{"compound": "amorphous InGaZnO4", "system": "In atom (bonded to 5 O; 2.67 Å from the defect) at interstitial H (charge +1; as a hydroxyl; nearest metals Zn at 2.2 Å, In at 2.5 Å, In at 2.6 Å, Ga at 2.6 Å and In at 2.7 Å)", "method": "LAK on r2SCAN geometries", "remark": "such values missed their lab check, which had only other elements; a learned potential made the glass", "¹¹⁵In quadrupolar coupling constant C_Q [MHz]": -247}
{"compound": "gold dialuminide", "space_group": "Fm-3m", "system": "C1 (fluorite) structure, fully relaxed tensile deformation in the [100] direction", "method": "DFT (r2SCAN)", "small-strain Young's modulus [GPa]": 79}
{"compound": "Al dopant on the Hf site at the 180° (010) domain wall in orthorhombic Pca2_1 HfO2", "system": "tetragonal order reversed and polar layers in registry across the DW (local Pbca structure), defect charge -1, site (0, 0, 0) of the nonpolar reference cell, 1 defect/53 Å² of DW", "method": "r2SCAN on r2SCAN+rVV10 geometries", "remark": "not checked against measurements; uncorrected for its images' field, which can attract the wall", "defect–domain-wall binding energy (positive = attractive) [eV]": 0.011, "magnitude of the energy change of the defect from one domain to the other [eV]": 0.000}
{"compound": "gaseous SbCl2(OEt)", "system": "name: dichloro(ethoxo)antimony", "method": "ωB97M-V without VV10//ωB97X-D3(BJ)", "remark": "not checked against measurements", "isotropic static electronic polarizability [Å³]": 14.5}
{"compound": "W(100) without adsorbates", "system": "one impact of a neutral 15 eV He atom, normally incident, aimed 1.87 Å from one top-layer W atom and 1.94 Å from another, substrate temperature 0 K, depths relative to the highest substrate atom, negative above it", "method": "r2SCAN molecular dynamics", "remark": "one trajectory, not a mean", "potential energy change ΔV at 15.4 fs along the trajectory [eV]": 14.26, "potential energy change ΔV at 18.5 fs along the trajectory [eV]": 5.42, "potential energy change ΔV at 24.3 fs along the trajectory [eV]": 1.18, "potential energy change ΔV at 26.9 fs along the trajectory [eV]": 0.56, "potential energy change ΔV at 29.4 fs along the trajectory [eV]": 0.37, "potential energy change ΔV at 34.4 fs along the trajectory [eV]": 0.39}
{"compound": "clean (111) facet of Cu", "system": "reaction Et2S2 → C2H5S* + C2H5S* (Et2S2 = diethyl disulfide), 0.88 nm² of surface per supercell", "method": "optB88-vdW//r2SCAN+rVV10", "remark": "not checked against measurements", "energy change of reaction from isolated reactants to adsorbed products [eV]": -2.33}
{"compound": "amorphous Si3N4 with 4.3 F and 4.3 NH per nm²", "system": "reaction N-H* + Ru(tmm)(CO)3 → N-Ru(CO)3(tmm·H)* (Ru(tmm)(CO)3 = tricarbonyl(trimethylenemethane)ruthenium), 1.16 nm² cell", "method": "optB88-vdW//r2SCAN+rVV10", "remark": "r2SCAN+rVV10 missed its lab check on barriers; its edge-sharing tetrahedra may be unusually reactive; one patch of a glass that a learned potential made; the saddle may be that of another motion; the slab has a lower form", "activation energy from the adsorbed state [eV]": 1.39, "transition-state energy relative to the separated reactants [eV]": 0.57}
{"compound": "r-TiO2 (rutile phase)", "system": "(111) film at 50% of the full misfit strain on RuO2, space group C2/m", "method": "r2SCAN+rVV10", "remark": "not checked against measurements; its symmetry isn't settled", "O contribution to the valence band maximum": 0.98, "Ti-projected weight of the conduction band edge": 0.97}
{"compound": "the transition state for diffusion of O into the Pd(111) surface", "system": "1.7 O atoms/nm², between its most stable site up to 2.15 Å deep and that 2.15 to 4.3 Å deep", "method": "rev-vdW-DF2", "height of O relative to the top atomic plane of the clean surface [angstrom]": -2.02, "O–Pd NN distance [angstrom]": 1.90, "partial charge on O from Bader analysis [e]": -0.71}
{"compound": "low-cristobalite SiO2(101) (single-silanol coverage: 4.9 nm⁻²)", "system": "band of the O-H stretch of OH bonded to Hf and Si (one mode per cell) at the reacting site before the step Hf-O-H* + HfCl4 → Hf-O-HfCl3* + HCl (earlier: HfCl4 binds at O-H and loses Cl as HCl, then H2O replaces the grafted group's Cl with OH, releasing HCl (three times)), computational cell 1.6 nm² in area", "method": "DFT-PBEsol", "remark": "not checked against measurements; rough, from few k-points", "in-plane IR intensity per cell (x + y) [km/mol]": 170}
{"compound": "gaseous pivalic acid (tBuCOOH)", "system": "C atom (bonded to 3 H and C; one of 3 alike), isolated molecule", "method": "r2SCAN on r2SCAN+rVV10 geometries", "C Bader charge (ground state) [e]": -0.01, "Bader charge on core-ionised C, counting the hole's positive charge [e]": -1.09, "range (max − min) of C 1s shifts over like atoms in the initial-state approximation [eV]": 0.24}
{"compound": "dimethylaluminum chloride (DMAC) adsorbed on Cl-terminated Si(111) with one Cl per outermost Si atom", "system": "molecularly adsorbed at 0.87 per nm²", "method": "r2SCAN+rVV10", "adsorbate net charge from Bader analysis [e]": 0.01, "vacuum level shift upon adsorption [eV]": 0.11}
{"compound": "amorphous In-Ga-Zn oxide (In:Ga:Zn = 1:3:2)", "system": "O atom (bonded to 1 Ga and 3 Zn; to 1 Ga and 2 Zn without the defect; 3.43 Å from the defect) at an O vacancy (charge +2; the missing O was bonded to 1 In, 1 Ga and 1 Zn; nearest metals Zn at 2.4 Å, In at 2.5 Å, Ga at 2.8 Å, Zn at 3.1 Å and Zn at 3.3 Å)", "method": "HSE06 on r2SCAN geometries", "remark": "such values missed their lab check; a learned potential made the glass", "¹⁷O quadrupolar coupling constant C_Q [MHz]": -2.85}
{"compound": "antiphase boundary on (1 1 1) with displacement vector 1/2[1 -1 0] in L12 Al3Lu", "method": "DFT-PBEsol", "remark": "not checked against measurements", "antiphase domain boundary energy [J m⁻²]": 0.616}
{"compound": "monoclinic P21/c ZrO2 with 6.25% Si substitution on the cation sublattice and 1.56% uncompensated vacancies on the O sublattice", "system": "0 GPa, Zr30Si2O63 quasirandom supercell, single configuration", "method": "r2SCAN+rVV10", "effective number of nearest neighbors of Si": 3.5, "average bond length l_av of Si [angstrom]": 1.701, "effective number of nearest neighbors of Zr": 6.5, "average bond length l_av of Zr [angstrom]": 2.131, "effective number of nearest neighbors of O": 3.1, "average bond length l_av of O [angstrom]": 2.087}
{"compound": "the reaction Ru(Me-amd)(CO)* → Ru(CO)* + Me-amd* on Ru(10-15)", "system": "Me-amd: N,N'-dimethylacetamidinate", "method": "harmonic transition-state theory on r2SCAN+rVV10//rev-vdW-DF2", "remark": "the same calculation in rev-vdW-DF2 missed its lab check on barriers", "log10(k_1/s⁻¹), forward step, T = 200 °C": 7.7, "log10(k_1/s⁻¹), forward step, T = 300 °C": 8.7, "log10(k_1/s⁻¹), forward step, T = 400 °C": 9.4, "log10 of the backward rate constant in site⁻¹ s⁻¹ at 300 °C and unit coverages": 5.5}